Crystal, Case, Theory, Remark, Result
MoS2–WS2 bilayer stacked AbA–CbC with the upper WS2 layer rotated in plane by 180°, "stacking written from the bottom layer up, anion sites capitalized, lattice mismatch fully accommodated by strain", HSE06-D3(BJ) on r²SCAN+rVV10 geometries, "not checked against measurements; sensitive to the layer spacing, which this method didn't relax", E − E(AbA BaB) 20.87 meV per unit cell
bilayer of MoSSe (S-Mo-Se from the bottom) on WSe2 midway between AbA BaB and AbA CbC stacking, "stacking written from the bottom layer up, anion sites capitalized, lattice mismatch fully accommodated by strain", DFT (LDA), not checked against measurements, E − E(AbA BaB) 29.16 meV per unit cell; vertical distance between the nearest atomic planes of adjacent layers 3.132 angstrom; electrostatic potential jump from the vacuum below to the vacuum above 562.8 mV
bilayer of H-WSTe (Te-W-S from the bottom) on WSe2 midway between AbA BaB and AbA CbC stacking, "stacking written from the bottom layer up, anion sites capitalized, lattice mismatch fully accommodated by strain", RPA@PBEsol on r²SCAN+rVV10 geometries, "not checked against measurements; sensitive to the layer spacing, which this method didn't relax", E − E(AbA BaB) 30.63 meV per unit cell
a bilayer of WSSe (S-W-Se from the bottom) on MoSSe (Se-Mo-S from the bottom) midway between AbA BaB and AbA CbC stacking, "sites lettered from the bottom, anions in capitals, strained to a common lattice", r²SCAN+rVV10, not checked against measurements, E − E(AbA BaB) 18.47 meV per unit cell; vertical distance between the nearest atomic planes of adjacent layers 3.210 angstrom; electrostatic potential jump from the vacuum below to the vacuum above 7.5 mV
bilayer of MoSSe (S-Mo-Se from the bottom) on MoSSe (Se-Mo-S from the bottom) in AbA AcA stacking, "stacking notation starts at the bottom, capitals mark anions", r²SCAN+rVV10, not checked against measurements, E − E(AbA BaB) 70.82 meV per unit cell; vertical distance between the nearest atomic planes of adjacent layers 3.668 angstrom
bilayer of WSSe (S-W-Se from the bottom) with its upper layer shifted 7/12 of the cell's long diagonal from AbA AcA stacking, "sites lettered from the bottom, anions in capitals, AbA BaB is at 1/3", r²SCAN+rVV10, not checked against measurements, E − E(AbA BaB) 23.28 meV per unit cell; vertical distance between the nearest atomic planes of adjacent layers 3.326 angstrom; electrostatic potential jump from the vacuum below to the vacuum above 1360.4 mV
WSe2 (bottom)/WSSe (top) bilayer with stacking sequence AbA CbC and S-W-Se planes in ascending order, "stacking written from the bottom layer up, anion sites capitalized, lattice mismatch fully accommodated by strain", r²SCAN+rVV10, not checked against measurements, E − E(AbA BaB) 18.14 meV per unit cell; vertical distance between the nearest atomic planes of adjacent layers 3.255 angstrom; electrostatic potential jump from the vacuum below to the vacuum above 634.9 mV; interlayer shear phonon frequency with the layers treated as rigid 11.3 cm⁻¹; wavenumber of the rigid-layer breathing mode 24.2 cm⁻¹; sheet density of electrons donated by the lower layer to the upper layer 2.24 ×10¹² cm⁻²
"bilayer H-MoSTe (top, S-Mo-Te upward)/WSe2 (bottom) with stacking order AbA CbC", "stacking written from the bottom layer up, anion sites capitalized, lattice mismatch fully accommodated by strain", optB86b-vdW, not checked against measurements; sensitive to the choice of valence shells, E − E(AbA BaB) 9.74 meV per unit cell; vertical distance between the nearest atomic planes of adjacent layers 3.089 angstrom
antiparallel bilayer of MoS2 in AbA AcA stacking, "stacking notation starts at the bottom, capitals mark anions", r²SCAN+rVV10, not checked against measurements, E − E(AbA BaB) 67.89 meV per unit cell; vertical distance between the nearest atomic planes of adjacent layers 3.685 angstrom
antiparallel bilayer of H-WTe2 on H-MoTe2 with its upper layer shifted 5/6 of the cell's long diagonal from AbA AcA stacking, "sites lettered from the bottom, anions in capitals, strained to a common lattice, AbA BaB is at 1/3", r²SCAN+rVV10, not checked against measurements, E − E(AbA BaB) 68.21 meV per unit cell; vertical distance between the nearest atomic planes of adjacent layers 4.005 angstrom; electrostatic potential jump from the vacuum below to the vacuum above 24.2 mV
bilayer of MoSSe (Se-Mo-S from the bottom) on MoSe2 midway between AbA BaB and AbA CbC stacking, "stacking written from the bottom layer up, anion sites capitalized, lattice mismatch fully accommodated by strain", r²SCAN+rVV10, not checked against measurements, E − E(AbA BaB) 22.93 meV per unit cell; vertical distance between the nearest atomic planes of adjacent layers 3.410 angstrom; electrostatic potential jump from the vacuum below to the vacuum above -726.8 mV